AlGa₂BAs₄ [Pm, No. 6] was studied in PBEsol+D3(BJ), where its average electron effective mass equals 0.22 m₀.
Within r²SCAN, a neutral Mo-on-W antisite defect (Mo_W) in MoWSi₄ [Cmme, No. 67] (cell size N_atoms = 36) is found to have a density of states N(E) averaged over approximately E_F ± 0.4 eV of 0.090 states/eV per atom.
W substituting for V (next to 6 N) in RuVCN [P3m1] (1 in 8) was studied in PET-OMAD-S (machine-learned potential), where its ΔE_sub equals 1.25 eV.
A neutral Se vacancy (V_Se) (next to 2 Bi and 4 Sb) in a sheet of BiSb₃Se₂Te₄ (cell size N_atoms = 20) was studied in GGA-PBEsol, where its conduction band minimum below the vacuum level equals 4.14 eV.
Sn₂TiGeO₈ [P1̄, No. 2] was studied in MACE-MPA-0 (machine-learned potential), where its formation energy equals -2.12 eV/atom.
A sheet of Sb₄Se₃Te₃ was studied in GGA-PBEsol, where its calculated maximum bandgap in the neighbourhood of the Fermi energy equals 0.543 eV and its calculated electronic gap between occupied and empty levels equals 0.543 eV.
Co₃ScB₂ [P6/mmm, No. 191] was studied in GGA-PBEsol, where its density of states N(E) averaged over approximately E_F ± 0.4 eV equals 0.586 states/eV per atom.
Within GGA-PBEsol, VLi₆Cl₈ Suzuki phase is found to have a net magnetic moment μ of 0.20 Bohr magnetons per atom.
Ga₂AlIn₃P₅As [P1, No. 1] was studied in PET-OMAD-S (machine-learned potential), where its polycrystalline shear modulus in the Voigt-Reuss-Hill approximation equals 33.93 GPa, its E_VRH equals 87.47 GPa, its max. Γ phonon freq. (computed cell) equals 423.9 cm-1, its energy of mixing ΔE_mix (reference states: In₃Ga₃P₅As and In₃Al₃P₅As, both in space group Cm) equals 0.945 meV/atom, its Poisson's ratio ν_H in the Hill approximation equals 0.289 and its empirical Vickers hardness estimate equals 5.124 GPa.
Within r²SCAN, P substituting for S in pyrite-type NiS2 [Pa-3] (1 in 16) (remark: doubtful: it includes the strain energy of another functional's geometry) is found to have a ΔE_sub of -0.18 eV.
SiO₂ [Pna2₁, No. 33] was studied in GGA-PBEsol, where its cell length a equals 5.091 Å, its b lattice parameter equals 7.037 Å, its lattice constant c equals 5.038 Å, its ρ_calc equals 2.211 g/cm³, its average nearest-neighbor distance equals 1.620 Å and its shortest interatomic distance equals 1.620 Å. Measurements on SiO2 (hexagonal quartz-like) find a density of 2.65 g/cm³.
The (111) surface of Ni₃Si [Pm3̄m, No. 221] (film thickness 4.0 Å) was studied in RPBE, where its density of states N(E) averaged over approximately E_F ± 0.2 eV equals 1.127 states/eV per atom.
Se₈S [P1, No. 1] was studied in DFT-LDA (remark: doubtful: it includes the strain energy of another functional's geometry), where its formation energy equals 0.00 eV/atom.
TaP [P6̄m2, No. 187] was studied in revPBE, where its density of states N(E) averaged over approximately E_F ± 0.4 eV equals 0.176 states/eV per atom.
Within GGA-PBEsol, the (112̄0) surface of Al₂CTe [R3m, No. 160] (film thickness 7.3 Å) is found to have a VBM depth below vacuum of 4.72 eV.
β-WSi₂ was studied in GGA-PBE, where its cell length a equals 4.618 Å and its lattice constant c equals 6.651 Å. Experimentally, WSi2 (P6222) has a = 4.614, c = 6.414 Å (hexagonal).
A neutral B-on-S antisite defect (B_S) (site 1 of 4) in BaB₂S₄ [Cc, No. 9] (28-atom host supercell, chemical potentials taken from the elemental phases) was studied in GGA-PBEsol, where its E_f equals 3.73 eV.
Within PBE+D3, ZnMg₃S₄ [Pm3̄m, No. 221] is found to have a bulk modulus B_0 of 80 GPa.
Within GGA-PBEsol, the (001) surface of Ti₂C [Fd3̄m, No. 227] (film thickness 8.6 Å) is found to have an average nearest-neighbor distance of 2.068 Å, a slab thickness between the outermost nuclei of 6.548 Å and a shortest interatomic distance of 2.058 Å.
Within r²SCAN, CoCuAl2 [P4/mmm] is found to have a net magnetic moment μ of 0.15 Bohr magnetons per atom.
Within MACE-MPA-0 (machine-learned potential), TiSiC2 [R3m] is found to have a formation energy of -0.07 eV/atom.
Within r2SCAN+D3(BJ), a sheet of 2H-SnS₂ [P3̄m1, No. 164] (layer number N = 1) is found to have a conduction band minimum below the vacuum level of 5.18 eV. Measurements on SnS2 (P-3m1) find an electron affinity of 4.24 eV.
A sheet of WMo2S6 was studied in HSEsol, where its VBM depth below vacuum equals 6.32 eV.
Within PET-OMat-S (machine-learned potential), neutral B in an interstitial position (Bᵢ) in WMoTi₂H₂ [Cm, No. 8] (24-atom host supercell, chemical potentials taken from the elemental phases) is found to have an E_f of 0.64 eV.